Simulation summary

r2SCAN+rVV10 gives SrCd3Cl8 in No. 166 an energy above hull of 48 meV/atom, a cohesive energy of 3.13 eV/atom and a density of 3.74 g/cm³.